Computed values

Within DFT (r2SCAN), Ag$_4$Mg$_2$CaSr [#166] is found to have an elastic modulus c$_{11}$ of 79.0 GPa, an elastic modulus c$_{12}$ of 39.2 GPa, an elastic modulus c$_{13}$ of 21.7 GPa, an elastic modulus c$_{33}$ of 37.7 GPa, an elastic modulus c$_{44}$ of 16.5 GPa and an elastic modulus c$_{14}$ of -2.9 GPa.
fluorite-type uranium dinitride was studied in DFT (r2SCAN), where its elastic modulus c$_{11}$ equals 529 GPa, its elastic modulus c$_{12}$ equals 141 GPa and its elastic modulus c$_{44}$ equals 64.5 GPa.
BiYSiO$_5$ [#61] was studied in DFT (r2SCAN), where its elastic modulus c$_{44}$ equals 82.2 GPa, its elastic modulus c$_{55}$ equals 65.7 GPa and its elastic modulus c$_{66}$ equals 67.1 GPa.
Within r²SCAN+U, Co$_2$CuLa$_3$O$_9$ [#165] is found to have an elastic modulus c$_{11}$ of 256 GPa, an elastic modulus c$_{12}$ of 138 GPa, an elastic modulus c$_{13}$ of 115 GPa, an elastic modulus c$_{33}$ of 297 GPa, an elastic modulus c$_{44}$ of 71.2 GPa and an elastic modulus c$_{14}$ of -15.3 GPa.